DFT results

Formula, Space group, System, measured, Method, Remark, Result
Ti₃Si₅C₈, "P3m1, trigonal", -2% biaxial strain in the (11-20) plane, -, PBEsol, -, computed minimum direct energy gap 0.765 eV
RhAgP2O8, C2/m, +1% biaxial strain in the (001) plane, -, MS-PBEl, -, net spin moment 0.06 μB per atom
Sn₅Ba₃, "Cmcm, orthorhombic", +2% biaxial strain in the (001) plane, -, PBEsol, -, computed bandgap energy 0.00 eV
Lu₆O₆SeS₂, "P3̄1m, trigonal", -, -, MACE-MPA-0 (machine-learned potential), -, average volume per atom 15.6 Å^3/atom
Cd2Hg2STe3, P3m1, +1% biaxial strain in the (0001) plane, -, Stillinger-Weber (force field), -, strain-induced change in total energy 1.677 meV per atom; average of the two in-plane principal stresses (tension taken as positive) 0.847 GPa
Pb5Se4Te, P-3m1, -, -, GW (G0W0 from r2SCAN), -, computed minimum direct energy gap 1.224 eV
Rb2CuPo2, Ibam, -, -, PET-MAD-S 1.6 (machine-learned potential), -, average volume per atom 39.6 Å^3/atom
Bi₂SnZr₆, "P6̄2m, hexagonal", -, -, PBEsol, -, average volume per atom 23.0 Å^3/atom
CdMgRb₂F₆, "Fm3̄m, cubic", -2% biaxial strain in the (001) plane, -, HSE06, -, density ρ 4.665 g/cc; average nearest-neighbor distance ⟨dNN⟩ 2.202 Å; minimum first-shell coordination distance d_min of Rb 2.951 Å; d_max from Rb to its first coordination shell 3.003 Å; ε⊥ (normal to the (001) plane) 1.420 %
Pd₂Fe₂Mn₃, "R3m, rhombohedral", on the lattice of Mn3Fe2Co2, -, r2SCAN+rVV10, -, computed bandgap energy 0.00 eV
C₅₄H₅₈Ge₂, "P1̄, triclinic", -, -, rVV10, doubtful, CBM effective mass 1.56 m_e
BaSrH2Br4, P1, P1 order with 58% unlike pairs, -, LDA, doubtful: it includes the strain energy of another functional's geometry, energy relative to the Pm ordering 7.090 meV per atom
C₆H₁₄S₅, "C2, monoclinic", at 3 GPa, -, MS-B86bl, -, hole effective mass mh* harmonically averaged over directions 1.550 m_e
Cu₃Ni₄Co, "Cmm2, orthorhombic", -, -, PET-OMat-S (machine-learned potential), -, lowest zone-center optical phonon frequency (negative if imaginary) 124.8 cm^-1
MnPbSb2O8, Cmmm, -, -, SevenNet-l3i5 (machine-learned potential), without LO-TO splitting, highest optical phonon frequency at Γ 627 cm^-1
Na₃Eu₃Sb₂Bi, "P6̄2m, hexagonal", -, -, PBEsol, -, maximum site-projected spin moment 6.643 Bohr magnetons
FeMo₄, "I4/m, tetragonal", -, -, MACE-MPA-0 (machine-learned potential), -, lowest zone-center optical phonon frequency (negative if imaginary) 124.2 cm^-1
Cu2BiMnSe4, I-42m, on the lattice of Cu2InMnSe4, -, HSE06, -, computed bandgap energy 0.00 eV
ScGa3N2As2, Cm, at 3 GPa, -, PET-MAD-S 1.6 (machine-learned potential), -, average volume per atom 16.6 Å^3/atom
NiMo₂, "I4/mcm, tetragonal", -1.6% biaxial strain in the (001) plane, -, r2SCAN, -, ε⊥ (normal to the (001) plane) 1.580 %
Bi₃La₄Te, "P2/c, monoclinic", -, -, HSE06, doubtful: it includes the strain energy of another functional's geometry, enthalpy of formation -1.47 eV per atom
CdCu₂GeTe₄, "I4̄, tetragonal", on the lattice of Cu2ZnGeTe4, -, r2SCAN, -, average nearest-neighbor distance ⟨dNN⟩ 2.559 Å; mean distance between the cadmium site and the 4 closest atoms 2.758 Å
B2 PdMn, "Pm3̄m, cubic", +2.4% biaxial strain in the (001) plane, "unstrained PdMn (P4/mmm): band gap = 0 eV (metallic, no gap)", HSE06, not the ground state, computed bandgap energy 0.00 eV
double perovskite strontium aluminum tantalate, -, -, -, r2SCAN, -, median of the energy distribution of optical transitions 9.722 eV
Ge₂TeSe₆, "C2/m, monoclinic", +1.6% biaxial strain in the (010) plane, -, HSE06, -, density of states within about 0.2 eV of the Fermi energy 0.065 states/eV per atom
GaRuMg, "Amm2, orthorhombic", -, -, PBEsol, without LO-TO splitting, highest optical phonon frequency at Γ 365 cm^-1
Zn₂Ni₄ZrGe, "P4/mmm, tetragonal", -, -, HSE06, -, lowest zone-center optical phonon frequency (negative if imaginary) 58.81 cm^-1
COS, R3m, -, -, optB88-vdW, -, hole effective mass mh* harmonically averaged over directions 3.498 m_e
TaNO₂F₆, "C2/m, monoclinic", at 1 GPa, -, HSE06+D3, -, computed minimum direct energy gap 6.108 eV
PtFe₇, "I4/mmm, tetragonal", -, -, PBEsol, without LO-TO splitting, highest optical phonon frequency at Γ 295 cm^-1
NbZrW2C4, P-1, -, -, MACE-MPA-0 (machine-learned potential), -, transverse sound velocity vt of the polycrystalline aggregate 3.833 km s⁻¹; Debye characteristic temperature from elastic data 569.1 K
Zn₂CuP₂O₈, "P1̄, triclinic", -, -, r2SCAN, -, enthalpy of formation -2.04 eV per atom